First-principles data

Formula & Case & Functional & Remark & min. d(Pd–Pd), intracluster [angstrom] & Shortest distance to a surface H atom [angstrom] & μ_spin(cluster), Hirshfeld [μB] & Cluster–support adhesion energy, E_adh (gas-phase cluster fixed in the adsorbed geometry as reference, positive for binding) [eV] \\
\hline
a 6-atom Pd cluster on Si(111), with one CH3 on each top Si atom & lowest heaped or upright form & r²SCAN+rVV10 & may include a change of the surface itself; an atom lies within the surface & 2.51 & 1.90 & 2.0 & 3.83 \\